(0001) MnNb3S6 surface (No. 182) by r2SCAN => adsorption energy of whole NH3 in r2SCAN -1.40 eV
(111) DyS2 surface (No. 129) by r2SCAN => adsorption energy of whole NH3 in r2SCAN -1.09 eV
(001) Mg17Al11Si surface (No. 8) by r2SCAN => adsorption energy of whole NH3 in r2SCAN -0.91 eV
(011) CrFeSb4 surface (No. 10) by r2SCAN => adsorption energy of whole NH3 in r2SCAN -0.84 eV
(112) La2Zn7Al surface (No. 115) by r2SCAN => adsorption energy of whole NH3 in r2SCAN -0.88 eV
(10-1) Pr4Sb3Se surface (No. 13) by r2SCAN => adsorption energy of whole NH3 in r2SCAN -0.92 eV
(210) ZrMoSi surface (No. 62) by r2SCAN => adsorption energy of whole NH3 in r2SCAN -1.18 eV
MgTi3Co4 (R-3m), (11-20) surface by r2SCAN => adsorption energy of whole NH3 in r2SCAN -1.07 eV